Calculated properties

According to HSE06 on r2SCAN geometries, a Ga atom (bonded to 4 O; 3.21 Å from the defect) at interstitial H (charge -1; as H on metal; nearest metals Ga at 1.6 Å, Zn at 2.7 Å, Ga at 3.1 Å, Ga at 3.2 Å and Zn at 3.3 Å) in amorphous In-Ga-Zn oxide (In:Ga:Zn = 1:4:1) (remark: such values missed their lab check; a learned potential made the glass; usually not the lowest form at this charge) has a ⁷¹Ga QCC (C_Q) of -9.4 MHz.
At the r2SCAN meta-GGA level, a Ga atom (bonded to 4 O; 2.89 Å from the defect) at an O vacancy with one H 4.1 Å away (charge +1; as H on metal; the missing O was bonded to 3 Ga; the metals nearest to the vacant site are Ga at 2.2 Å, Ga at 2.6 Å, Ga at 2.9 Å, Ga at 3.1 Å and Ga at 3.1 Å) in a-In-Ga-O (cation ratio In:Ga = 1:5) (remark: such values missed their lab check; a learned potential made the glass) shows a ⁷¹Ga QCC (C_Q) of 14.8 MHz and an asymmetry parameter η of the electric field gradient tensor of 0.22.
At the HSE06 on r2SCAN geometries level, a Ga atom (bonded to 5 O at 1.85 to 2.15 Å) in In-Ga-Zn oxide (amorphous, 1:2:1 metal atomic ratio) (pristine, quenched model 7) (remark: such values missed their lab check; a learned potential made the glass) shows a ⁷¹Ga QCC (C_Q) of -23.9 MHz.
According to LAK on r2SCAN geometries, a Ga atom (bonded to 5 O; 3.55 Å from the defect) at an O vacancy (charge +2; the missing O was bonded to 1 In and 2 Ga; nearest metals Ga at 2.4 Å, In at 2.5 Å, Ga at 3.4 Å, In at 3.4 Å and Ga at 3.4 Å) in In-Ga-Zn oxide (amorphous, 2:3:1 metal atomic ratio) (remark: such values missed their lab check; a learned potential made the glass; includes a lasting rearrangement of the glass; the sign means little, as η is near 1) has a ⁷¹Ga QCC (C_Q) of 12.9 MHz.
At the HSE06 on r2SCAN geometries level, a Ga atom (neighbours O at 1.82, 1.85 and 1.91 Å; H at 1.63 Å; nearest metal In at 3.09 Å; 1.63 Å from the defect) at an O vacancy holding one H (charge +1; as H on metal; the missing O was bonded to 2 In and 1 Ga; nearest metals Ga at 2.0 Å, In at 2.3 Å, In at 2.7 Å, Zn at 3.7 Å and Ga at 3.8 Å) in In-Ga-Zn oxide (amorphous, 10:1:1 metal atomic ratio) (remark: such values missed their lab check; a learned potential made the glass) shows a ⁷¹Ga QCC (C_Q) of 19.3 MHz and an asymmetry parameter η of the electric field gradient tensor of 0.24.
According to LAK on r2SCAN geometries, a Ga atom (bonded to 4 O; 2.36 Å from the defect) at interstitial H (charge +1; as a hydroxyl; nearest metals Ga at 2.4 Å, Ga at 2.6 Å, Ga at 2.6 Å, In at 2.6 Å and In at 2.9 Å) in In-Ga-Zn oxide (amorphous, 3:2:1 metal atomic ratio) (remark: such values missed their lab check; a learned potential made the glass; the sign means little, as η is near 1) has a ⁷¹Ga QCC (C_Q) of 7.5 MHz.
According to r2SCAN meta-GGA, a Ga atom (with a share of the trapped electrons; neighbours O at 1.83, 1.94 and 1.98 Å; nearest metal In at 2.70 Å; 3.02 Å from the defect) at an O vacancy holding one H (charge -1; as H on metal; the missing O was bonded to 2 In, 1 Ga and 1 Zn; nearest metals In at 2.0 Å, In at 2.2 Å, Zn at 2.5 Å, Ga at 3.0 Å and Zn at 3.1 Å) in amorphous In-Ga-Zn oxide (In:Ga:Zn = 2:1:3) (remark: such values missed their lab check; a learned potential made the glass; metals trap two of the electrons, and in HSE06 such forms are almost never as stable as charge +1) has a ⁷¹Ga QCC (C_Q) of 25.6 MHz and an asymmetry parameter η of the electric field gradient tensor of 0.82.
At the HSE06 on r2SCAN geometries level, a Ga atom (bonded to 4 O at 1.82 to 1.88 Å) in amorphous Ga-Zn oxide (Ga:Zn = 1:2) (defect-free, quenched sample 3) (remark: such values missed their lab check; a learned potential made the glass; the sign means little, as η is near 1) shows a ⁷¹Ga QCC (C_Q) of -16.1 MHz.